At the DFT (r2SCAN) level, GaAu<sub>3</sub>Zr<sub>2</sub> (space group Fmmm) shows a bulk modulus K of 144 GPa.